First-principles data

Compound, System, Method, Remark, "Monolayer thickness d between the uppermost atoms of the uncoated substrate and of the molecules, neglecting H [Å]"
clean silver (111) surface, "ordered monolayer of the carboxylic acid C7H6O2 (R-COOH → RCOO* + ½ H2, R = phenyl), 3.97 molecules per nm², 2 per cell", rev-vdW-DF2, this kind of calculation missed its lab check, 6.7
"m-HfO2(-111) (hydroxylated, terminal OH 2.3/nm², bridging OH 2.3/nm²)", "ordered monolayer of the silanetriol C12H28O3Si (O-H* + R-Si(OH)3 → O-Si(OH)2R* + H2O, R = dodecyl), 2.29 molecules per nm², 1 per cell", rev-vdW-DF2, "this kind of calculation missed its lab check; the silanes aren't cross-linked; protons moved, so the layer isn't quite the equation's product; includes a rearrangement of the surface", 7.4
bare Cu(100), "ordered monolayer of the amine C6H7N (R-NH2 → RNH2*, R = phenyl), 5.26 molecules per nm², 2 per cell", rev-vdW-DF2, this kind of calculation missed its lab check; not every molecule is bonded to the surface, 6.2
clean platinum (111) surface, "ordered monolayer of the sulfonic acid C8H18O3S (R-SO3H → RSO3* + ½ H2, R = octyl), 4.28 molecules per nm², 2 per cell", rev-vdW-DF2, this kind of calculation missed its lab check; includes a rearrangement of the surface, 10.9
clean rutile TiO2 (110) surface, "ordered monolayer of the amine C6H7N (R-NH2 → RNH2*, R = phenyl), 2.61 molecules per nm², 1 per cell", rev-vdW-DF2, this kind of calculation missed its lab check; sensitive to the slab's thickness, 3.2
clean alpha-Al2O3 (0001), "ordered monolayer of the carboxylic acid C8H8O2 (R-COOH → RCOO* + H*, R = benzyl, H* on a surface anion), 2.56 molecules per nm², 1 per cell", rev-vdW-DF2, this kind of calculation missed its lab check, 4.3
clean nickel (111) surface, "ordered monolayer of the phosphonic acid C11H23O3P (R-PO(OH)2 → RPO3H* + ½ H2, R = undec-10-enyl), 3.21 molecules per nm², 1 per cell", rev-vdW-DF2, this kind of calculation missed its lab check, 10.7
clean tantalum (110) surface, "ordered monolayer of the sulfonic acid C18H38O3S (R-SO3H → RSO3* + ½ H2, R = octadecyl), 4.35 molecules per nm², 1 per cell", rev-vdW-DF2, this kind of calculation missed its lab check, 21.5